[r2SCAN] zinc-blende ZnS, As_{S}, substituted fraction x = 1/16: unit cell dimension a = 5.402 angstrom, mean dopant–neighbour distance over the 4 closest atoms = 2.378 angstrom, volumetric strain based on volume per atom = 0.955 %
[PBEsol] hexagonal lanthanum palladium zinc germanide La₂Pd₄Zn₃Ge₃ (space group P6/mmm): unit cell dimension a = 5.393 angstrom, lattice constant c = 8.565 angstrom, density = 8.602 g/cm^3, average nearest-neighbor distance ⟨dNN⟩ = 2.713 angstrom, average distance between Pd and its 6 nearest neighbours = 2.648 angstrom
[PBE] trigonal Ge (space group P3̄m1), P_{Ge}, -2% biaxial strain in the (0001) plane, 1/36 doping: unit cell dimension a = 3.983 angstrom, lattice constant c = 6.725 angstrom, mean dopant–neighbour distance over the 4 closest atoms = 2.422 angstrom, volumetric strain based on volume per atom = -0.402 %
[LDA] cubic lanthanum iron oxide LaFeO₃ (space group Pm3̄m): unit cell dimension a = 3.762 angstrom, density = 7.572 g/cm^3, average nearest-neighbor distance ⟨dNN⟩ = 2.037 angstrom, average distance between La and its 12 nearest neighbours = 2.660 angstrom; vs experiment: LaFeO3 (perovskite, Pnma): density = 6.631 g/cm³ (from unit-cell volume)